DFT results

formula; space group; system; functional; density of states within about 0.4 eV of the Fermi energy [states/eV per atom]
Pt₂SSe₂Te; Pm; phosphorus replacing tellurium (PTe) (site 2 of 2), 1/4 substitution; DFT (r2SCAN); 0.199